Simulation summary

Formula; Symmetry; System; Method; Remark; Formation enthalpy [eV/atom]; experimental value
monoclinic Ti₄Ir₇Co; C2/m, no. 12; -; DFT (PBEsol); -; -0.39; -
Ni4CuIn5; P4/m; -; DFT-LDA; -; -0.13; -
tetragonal HfZr₂TiO₈; P4̄2m, no. 111; -; MACE-MPA-0 (machine-learned potential); -; -3.46; -
Al2InGaS6; P-6m2; -; DFT (PBE); doubtful: it includes the strain energy of another functional's geometry; -0.56; -
monoclinic HfZr₆TiN₈; P2/m, no. 10; -; DFT (r2SCAN); -; -1.97; -
CsCl-type cobalt monosilicide; Pm3̄m, no. 221; -; DFT (PBEsol); -; -0.50; CoSi (FeSi type, P213): formation enthalpy -24 kcal/mol
NaAu3S2; C2/m; -; optB88-vdW; doubtful: it includes the strain energy of another functional's geometry; -0.29; -
CsCl-type VRu; -; -; LAK; -; -0.33; -
rhombohedral TiCr₄C₅; R3̄m, no. 166; -; PET-OMat-S (machine-learned potential); -; -0.08; -
C15 CaNi2; Fd-3m; -; DFT (PBEsol); -; -0.18; -
hexagonal ZrTaN₂; P6̄, no. 174; -; DFT (PBEsol); -; -1.50; -
orthorhombic Au₂S₃ (gold(III) sulfide); Fdd2, no. 43; -; WC; doubtful: it includes the strain energy of another functional's geometry; 0.04; -
orthorhombic Sn₂GeSi; C222, no. 21; -; PET-MAD-S 1.6 (machine-learned potential); -; 0.38; -
rhombohedral Mn₂NF; R3̄m, no. 166; -; DFT (PBE); not the ground state; -0.69; -
PdAl; R-3m; -; SevenNet-0 (machine-learned potential); -; -0.78; PdAl (phase not stated): formation enthalpy -180 kJ/mol
rhombohedral ReSSe; R3m, no. 160; -; revTPSS; doubtful: it includes the strain energy of another functional's geometry; -0.18; -
LiBiSe3; R-3c; -; r²SCAN+D4; doubtful: it includes the strain energy of another functional's geometry; -0.28; -
Zn5S4Se; Cm; -; WC; -; -0.78; -
orthorhombic nickel monosilicide; Pnma, no. 62; -; revTPSS; doubtful: it includes the strain energy of another functional's geometry; -0.58; formation enthalpy -20.6 kcal/mol (298 K)
Cd3Zn2O5; R-3m; -; DFT-LDA; doubtful: it includes the strain energy of another functional's geometry; -1.45; -
orthorhombic SbB₃N₄; Imm2, no. 44; -; PBE+D3; doubtful: it includes the strain energy of another functional's geometry; -0.02; -
Be3Ga; P-6m2; -; PET-OMAD-S (machine-learned potential); doubtful: it relaxed to a cell whose proportions differ from the given one's by over 8%; 0.34; -
ZnFe2Se4; Fd-3m; -; DFT-LDA; doubtful: it includes the strain energy of another functional's geometry; -0.22; -
SnBi2Te4; -; sheet; PET-OMat-S (machine-learned potential); -; -0.25; -